Calculated properties

Ga₃Y [R3̄m, rhombohedral] by GGA-PBEsol => density of states within about 0.4 eV of the Fermi level 0.313 states/eV per atom
MoNb₂S₈Ta [Pmm2, orthorhombic], neutral V_{S} (site 3 of 4), 24-atom cell by r2SCAN+D3(BJ) => mean outward shift of the defect site's first shell of neighbours 0.123 Å, largest shift of a host atom 0.365 Å
F₆Mg₂Sr (112̄0) surface [P3̄1m, trigonal], 5.2 Å film by r²SCAN => electron affinity 1.7 eV
Cu₂Rh₂Zn₃ [R3̄m, rhombohedral], Ru_{Rh}, 25% Ru by DFT-LDA => density of states within about 0.4 eV of the Fermi level 0.614 states/eV per atom